Simulation summary

crystal & theory & electron effective mass for density of states calculations [m_e] & effective conduction band density of states (300 K) [per cm³] & splitting between the lowest CB and the next like-spin CB [eV] & mh* [m_e] & hole density-of-states effective mass [m_e] & hole effective density of states (Nv) at room temperature [per cm³] \\
\hline
double perovskite Sr2YOsO6 & DFT (r2SCAN) & 1.9 & 6.5e+19 & 0.41 & 2.9 & 4.2 & 2.2e+20 \\